Computed values

[r²SCAN] niobium nitride Nb4N5 in I4/m, +0.75% uniaxial strain along [100]: density of states within about 0.2 eV of the Fermi level = 0.208 states/eV per atom, energy relative to the unstrained cell = 0.945 meV/atom, uniaxial stress, positive in tension = 3.512 GPa
[r²SCAN] gold indium sulfide AuInS2 in R-3m: volume = 23.8 Å³/atom